[Boltzmann equation in the hybrid HSE06] Mg2TeSe in R3m, temperature: 300: mean lattice thermal conductivity at 300 K by the Boltzmann equation in HSE06 = 12.61 W/(m K), lattice thermal conductivity in its worst direction at 300 K by the Boltzmann equation in HSE06 = 10.82 W/(m K), ratio of the best direction's lattice thermal conductivity to the worst's at 300 K by the Boltzmann equation in HSE06 = 1.25, mean width of the phonons, as a share of their frequency, at 300 K by the Boltzmann equation in HSE06 = 0.87 %
[DFT (r2SCAN)] Sc2RuZn3 in P63/mmc, (21-30)-oriented surface: work function = 3.77 eV
[DD-r2SCANH with spin-orbit coupling] Na3Ag3W2O6F6 in R-3: excess of the least direct gap over the band gap by DD-r2SCANH = 0.25 eV
[DFT (PBEsol)] Li2PdIn in F-43m, wavelength: 532, thickness: 10: least plasma energy over polarisations = 7.22 eV, ratio of the second-greatest to the greatest of the three principal plasma energies = 1, reflectance at 532 nm = 74 %, plasmonic quality −ε1/ε2 at 532 nm = 2.08, lightness L* = 90, redness a* = 1